DFT results

formula & symmetry & case & method & remark & theoretical photodiode Eg [eV] \\
\hline
HfTeO5 & P21/c & wavelength: 193, thickness: 2000, diameter: 80, bias: 5, gap: HSE06, bands: semilocal & HSE06, with r2SCAN's spin-orbit correction & - & 4.16 \\
ZrHg3S2Cl6 & P21/c & wavelength: 266, thickness: 1000, diameter: 30, bias: 2, gap: HSE06, bands: hse06 & HSE06, with r2SCAN's spin-orbit correction & - & 3.90 \\
ScAuO2 & R-3m & - & HSE06, with r2SCAN's spin-orbit correction & - & 2.72 \\
In2HgO4 & Fd-3m & wavelength: 355, thickness: 2000, diameter: 50, bias: 3, gap: HSE06, bands: semilocal, hole mobility: 20 & HSE06, with r2SCAN's spin-orbit correction & with an input set by hand & 1.55 \\
Mo3MgK4O12 & P-1 & - & HSE06, with r2SCAN's spin-orbit correction & - & 5.87 \\
defect chalcopyrite In2HgTe4 & - & wavelength: 670, thickness: 2500, diameter: 30, bias: 5, gap: HSE06, bands: semilocal, hole mobility: 15, shift: 0.8 & HSE06, with r2SCAN's spin-orbit correction and a shift set by hand & with an input set by hand & 1.84 \\
Ag5YBa2S6 & C2/m & - & HSE06, with r2SCAN's spin-orbit correction & - & 2.24 \\
Sc2ZnS4 & Fd-3m & - & HSE06, without spin-orbit coupling & - & 1.57 \\
Dy2O2(SO4) & C2/c & - & HSE06, without spin-orbit coupling & 4f levels left out & 7.09 \\
CeTeO5 & C2/c & - & HSE06, with r2SCAN's spin-orbit correction & - & 3.03 \\
GaTlSe2 & I4/mcm & - & HSE06, with r2SCAN's spin-orbit correction & - & 0.72 \\
CuYBaTe3 & Cmcm & - & HSE06, with r2SCAN's spin-orbit correction & - & 1.04 \\
CdMg2O3 & Immm & wavelength: 193, thickness: 1200, diameter: 40, bias: 3, gap: HSE06, bands: semilocal & HSE06, with r2SCAN's spin-orbit correction & - & 3.28 \\
Sn3PbSe4 & Pm & - & HSE06, with r2SCAN's spin-orbit correction & - & 0.83 \\
ScBiO4 & P2/c & - & HSE06, with r2SCAN's spin-orbit correction & - & 2.62 \\
PdTeBr2 & P-1 & - & HSE06, with r2SCAN's spin-orbit correction & - & 1.22 \\